- AlN (wurtzite), Y content 25% of all cation sites, Y in alternate (0001) layers only, stress-free, Al36Y12N48 cell, single domain: PBEsol (remark: the same calculation in r2SCAN+rVV10 missed its lab check) piezoelectric strain coefficient d33 10.1 pm/V, piezoelectric strain coefficient d31 -4.4 pm/V, piezoelectric strain coefficient d15 -7.8 pm/V, film piezoelectric modulus d33,f under substrate clamping, along c 6.12 pm/V
- an isolated pair of neutral Ru and In atoms, lowest electronic state found, classical scattering by the repulsive part of the potential, by centre-of-mass energy: scalar-relativistic CCSD(T) (remark: not checked against measurements; less sure, as one determinant describes the pair poorly) momentum transfer cross-section σ_mt at a collision energy of 100 eV 5.22 Å², momentum transfer cross-section σ_mt at a collision energy of 300 eV 3.32 Å²
- a-InGaZnO (In:Ga:Zn = 1:3:2), O atom (bonded to 2 Ga and 1 Zn; 3.84 Å from the defect) at interstitial H (charge -1; as H on metal; nearest metals Zn at 1.8 Å, In at 1.8 Å, Ga at 2.6 Å, Zn at 2.9 Å and Zn at 3.0 Å): r²SCAN (remark: such values missed their lab check; a learned potential made the glass; usually not the lowest form at this charge) ¹⁷O quadrupolar coupling constant C_Q 5.51 MHz, electric-field-gradient (EFG) asymmetry η 0.83
- rutile cell of 8 TiO₂ formula units with substitution of 1 In for Ti and 1 Cl for O, lowest arrangement found, stress-free, space group Cm, the ideal rutile cell's axes a ≤ b: PBEsol (remark: not checked against measurements; undoped rutile TiO2 comes out much too soft; includes local shifts around the defects) average Ti polar off-centering along a 0.102 Å, mean polar displacement Δ_Ti along b 0.077 Å, c component of the average Ti polar displacement 0.000 Å
- interstitial Li in a-C:H (36 at.% H), mean over cells' lowest sites: PBEsol on r²SCAN geometries (remark: not checked against measurements; the glass is a bond-switching model; charge or spin leaves the guest in some cells) charge-state transition level (1+/0) referenced to the VBM 1.09 eV
- a-InGaZnO (In:Ga:Zn = 3:1:1), O atom (neighbours Zn at 2.09 Å (which has 4 O), In at 2.14 Å (4 O), In at 2.15 Å (6 O), In at 2.33 Å (5 O); 2.88 Å from the defect) at an O vacancy (charge +1; the missing O was bonded to 4 In; nearest metals In at 2.1 Å, In at 2.2 Å, In at 2.5 Å, In at 2.6 Å and In at 3.6 Å): LAK on r²SCAN geometries (remark: not checked against measurements; a learned potential made the glass; the structure isn't a minimum in HSE06; this form is never the stable one in HSE06) ¹⁷O a_iso -37.4 MHz, smallest-magnitude ¹⁷O A-tensor principal component -26.6 MHz, ¹⁷O hyperfine tensor eigenvalue of second-largest magnitude -26.9 MHz, ¹⁷O hyperfine principal value (largest in magnitude) -58.8 MHz
- single gas-phase pair of neutral Be atoms, lowest electronic state found, relative to the separate atoms: scalar-relativistic LDA (remark: not checked against measurements) pair interaction energy at an interatomic distance of 1.2 Å 5.808 eV, pair interaction energy at an interatomic distance of 1.3 Å 4.055 eV, pair interaction energy at an interatomic distance of 1.4 Å 2.825 eV, pair interaction energy at an interatomic distance of 1.5 Å 1.809 eV, pair interaction energy at an interatomic distance of 1.6 Å 1.021 eV, pair interaction energy at an interatomic distance of 1.8 Å 0.213 eV
- bare, unpassivated (0001) surface of the α polymorph of Al₂O₃, N atom (bonded to C and W) of intact adsorbed W(NtBu)2(NMe2)2, coverage 0.73 per nm²: HSE06 ΔSCF on r²SCAN+rVV10 geometries (remark: its lab check passed, but had no case like this; less sure, as electrons probably drifted into a level that the hole pulls down) nitrogen 1s ionisation energy referred to the adsorbate-free surface's vacuum level after calibration against a single measured line 403.59 eV
- hcp Ru (11-21)[1-100] symmetrical tilt grain boundary containing N, interstitial, 1.19 solute atoms per nm²: PBEsol + Landauer transport (remark: the same calculation in r2SCAN missed its lab check on pure metals' clean boundaries; may not be converged) segregation-induced change in GB specific resistance 0.067 fΩ m², resistance–area product (RA) 0.465 fΩ m², average reflection probability R 42.0 %, Landauer conductance per unit cross-sectional area 0.9037 ×10¹⁵ S/m²
- thermal TiSi₂ ALD on Si-terminated C49-TiSi₂(021) (a < c < b) using TiI₄/SiH₂I₂ cycles, doses: 10 Pa for 2 s then 100 Pa for 10 s, with 5 s purges: a mean-field microkinetic model on r²SCAN+rVV10//rev-vdW-DF2 (worse than guessing on published processes) (remark: this model missed its lab check; no growth of TiSi2; that may be false, as this functional puts deposition too far uphill; not yet steady) net Si growth per cycle at 100 °C 0.00 atoms/nm², net Ti growth per cycle at 100 °C 0.00 atoms/nm², net Si growth per cycle at 200 °C 0.00 atoms/nm², net Ti growth per cycle at 200 °C 0.00 atoms/nm²
- (0001) surface of wurtzite CoO bearing 5.7 bridging OH groups per square nanometre, representing cobalt native oxide, reaction O-H* + Hf(NMe2)4 → O-Hf(NMe2)3* + HNMe2 (Hf(NMe2)4 = tetrakis(dimethylamido)hafnium) at a full inhibitor layer of aniline (bound by aniline + OH* → C6H6N* + H2O; 3.6 per nm²), less one molecule per cell,, 1.40 nm² cell: r²SCAN+rVV10 (remark: not checked against measurements; the reference layer relaxed to a lower form) transition-state energy referenced to the reactants at infinite separation 0.04 eV, activation barrier from the adsorbed state 1.06 eV
- amorphous InGaZnO4, In atom (neighbours O at 2.11, 2.15, 2.21 and 2.37 Å; H at 1.73 Å; nearest metal Zn at 3.06 Å; 1.73 Å from the defect) at interstitial H (charge -1; as H on metal; nearest metals In at 1.7 Å, Ga at 2.4 Å, In at 2.6 Å, In at 3.1 Å and In at 3.2 Å): r²SCAN (remark: such values missed their lab check, which had only other elements; a learned potential made the glass; usually not the lowest form at this charge) C_Q(¹¹⁵In) -340 MHz, electric-field-gradient (EFG) asymmetry η 0.60
- trigonal Al₃Cu₂ [P-3m1, no. 164], Al-on-Cu antisite: RPBE + dilute-defect thermodynamics (remark: not checked against measurements; defects are too plentiful for the dilute model) effective defect formation energy in the stoichiometric compound at low temperature 1.16 eV
- Ta4 cluster on Cu(111), lowest form found, unreacted with the surface: PBEsol (remark: the same calculation in r2SCAN+rVV10 missed its lab check) energy gain per atom on clustering of isolated adatoms (positive if clustering is favourable) 2.28 eV, E/atom above the bulk metal 2.07 eV, energy released per atom on forming the adsorbed cluster from free gas-phase atoms (positive if exothermic) 6.86 eV, energy required to break up into separate 2- and 2-atom clusters on the surface 3.85 eV
- diamond cubic Si [Fd-3m], Pd on Si's site, net spin 0 μB at charge +2 and 1 μB at charge +1: DD-r²SCAN mass-weighted structural difference ΔQ = (Σ m_i ΔR_i²)^½ between charge states +2 and +1 2.09 amu^½ Å, largest single-atom relaxation between charge states +2 and +1 0.13 Å
- clean W(110), C atom (in C5MoO5; bonded to O and Mo; one of 3 alike) of the adsorbed product of the step Mo(CO)6 → Mo(CO)5* + CO*, coverage 0.88 per nm²: RPBE ΔSCF on r²SCAN+rVV10 geometries (remark: its lab check passed, but had no case like this; the product may have lower forms) BE(C 1s) relative to the Fermi edge with single-line experimental calibration 285.69 eV
- Al [Fm-3m], Si-O pair (Si on Al's site and interstitial O), 108-site supercell: r²SCAN (remark: not checked against measurements; may not be converged with the k-mesh) binding energy (most stable structure identified, positive for attraction and negative for repulsion) 0.041 eV
- CCHCHCHCC adsorbate on the mixed molybdenum/nitrogen termination of beta-Mo₂N(001): RPBE//rev-vdW-DF2 (remark: the same calculation in rev-vdW-DF2 missed its lab check) formation energy with CH₄(g) and H₂(g) as reference states 7.77 eV
- amorphous In-Zn oxide (In:Zn = 1:2), Zn atom (bonded to 4 O; to 5 O without the defect; 2.25 Å from the defect) at an O vacancy (charge +2; the missing O was bonded to 2 In and 2 Zn; nearest metals In at 2.2 Å, Zn at 2.3 Å, Zn at 2.4 Å, In at 2.6 Å and Zn at 3.4 Å): LAK on r²SCAN geometries (remark: such values missed their lab check; a learned potential made the glass; includes a lasting rearrangement of the glass) ⁶⁷Zn C_Q 36.0 MHz
- SrTiO₃–LaAlO₃ perovskite superlattice with (001) orientation, 3 and 1 cation planes in turn, stress-free, space group P4bm, pseudocubic axes a ≤ b: PBEsol (remark: not checked against measurements; omits the quantum motion that keeps real SrTiO3 non-polar) average Ti polar off-centering along a 0.000 Å, mean polar displacement Δ_Ti along b 0.000 Å, c component of the average Ti polar displacement 0.070 Å, ionic polarization P_ion (nominal charges) 6.3 μC/cm2
- amorphous SiO₂ surface bearing 4.1 OH per square nanometre, etch step (*O)3Si(OH) + HF(g) → (*O)3SiF + H2O(g) (HF replacing OH), at a site where one Si atom starts bonded to O at 1.59, O at 1.61, O at 1.64, O at 1.65 Å, 1.45 nm² cell: ωB97M-V//r²SCAN+rVV10 (remark: r2SCAN+rVV10 missed its lab check on barriers; a lower path may exist; one patch of a glass that a learned potential made; one site of one small amorphous model; the surface is metastable, as it has a lower form) activation energy from the adsorbed state 1.52 eV, energy of the TS referenced to the separated reactants 0.90 eV, energy barrier of the back reaction from the adsorbed products 1.71 eV
- gaseous Al(O)H, name: hydridooxoaluminium: ωB97M-V//ωB97X-D3(BJ) (remark: not checked against measurements) ionisation energy (vertical) 9.90 eV, IE_ad 9.65 eV, adiabatic electron affinity 0.92 eV, vertical detachment energy of the anion 1.59 eV
- hydroxyl-terminated wurtzite ZnO(0001) with bridging OH at a surface density of 5.6 nm⁻², C atom (in C2H5O3Zn; bonded to 2 H, O and C) of the adsorbed product of the step O-ZnEt* + O3 → O-Zn(CH2CH2-OOOH)* (earlier: ZnEt2 binds at O-H and loses Et as C2H6), coverage 0.92 per nm²: r²SCAN ΔSCF on r²SCAN+rVV10 geometries (remark: its lab check passed, but had no case like this; the slab has an unscreened polarization field; the slab's own field lowers the top's lines by roughly 0.2 eV against the substrate's; the product may have lower forms) carbon 1s ionisation energy referred to the adsorbate-free surface's vacuum level after calibration against a single measured line 289.75 eV
- zinc-blende Si₀.₅Ge₀.₅ [F-43m, no. 216], Si vacancy, an ordered alloy, net spin 2 μB at charge 0 and 3 μB at charge -1, in a metastable form at charge 0: HISS (remark: the spin is unsure; such values missed their lab check) vertical optical emission energy, conduction band to defect, charge 0 before capture 0.69 eV, vertical photoionisation energy for electron release from charge state -1 0.94 eV, vertical transition energy for radiative hole capture, initial charge state -1 0.41 eV, vertical photoionization energy for hole emission from charge state 0 0.66 eV